crystal; case; method; remark; Arrhenius activation energy of the reaction from the adsorbed state at 250 °C [eV]; log10(ν / s⁻¹) of the reaction out of the adsorbed state at 250 °C; log10 of the rate constant from the adsorbed state in s⁻¹ at 250 °C; log10 of the backward rate constant (s⁻¹) at 250 °C; log10 of the reaction probability per impingement at T = 250 °C
amorphous SiO2 with 4.1 OH per nm²; "reaction O-H* + Ti(NMe2)4 → O-Ti(NMe2)3* + HNMe2 (Ti(NMe2)4 = tetrakis(dimethylamido)titanium) at a full inhibitor layer of acetic acid (bound by AcOH + OH* → C2H3O2* + H2O; 3.4 per nm²), less one molecule per cell,, 1.45 nm² cell, gas at 10 Pa"; transition-state theory on r²SCAN+rVV10; "not checked against measurements; from a constrained structure, not a true saddle; one patch of a glass that a learned potential made; the slab has a lower form; with estimated vibrations"; 0.03; 9.8; 9.5; 4.1; -2.6
amorphous Si3N4 with 4.3×10¹⁴ cm⁻² NH2 and 4.3×10¹⁴ cm⁻² NH; "reaction [C4H10N]H* + HfCp(NMe2)3 → [C4H10N]Hf(C5H5)(NMe2)2* + HNMe2 (HfCp(NMe2)3 = (cyclopentadienyl)tris(dimethylamido)hafnium) at a full inhibitor layer of butylamine (bound by BuNH2 → C4H11N*; 1.7 per nm²), less one molecule per cell,, 10 Pa gas pressure, 1.16 nm² cell"; transition-state theory on r²SCAN+rVV10; "not checked against measurements; its edge-sharing tetrahedra may be unusually reactive; one patch of a glass that a learned potential made; the slab has a lower form; with estimated vibrations"; 0.59; 11.8; 6.1; 12.4; -2.8